Simulation summary

DFT (r2SCAN) gives the (0001) surface of Er3Pt2 (P-3m1) a surface energy γ of 1.01 J/m^2.